Simulation summary

Calculations on polar orthorhombic (Pca21) Hf0.5Zr0.5O2 with Sr on 3.12% of the cation sites and compensating vacancies on 1.56% of the O sites ((001) film at -3% biaxial strain, one quasi-random Zr16Hf15SrO63 cell, lowest unconstrained path found for polarization reversal in 32 formula units) with DFT-LDA (remark: not checked against measurements; the path passes a structure below both polar states) yield an energy barrier to polarisation reversal, ΔE_b of 26.4 meV per formula unit. With HSE06 on r²SCAN+rVV10 geometries, we obtain for Zn and Si co-doped wurtzite GaN (16.7% and 16.7% of cation sites, respectively) ((0001) film, -2% biaxial strain, Ga32Zn8Si8N48 SQS cell, homogeneous polarization switching via the h-BN-like structure) (remark: not checked against measurements) an energy barrier to polarisation reversal, ΔE_b of 637.7 meV per formula unit.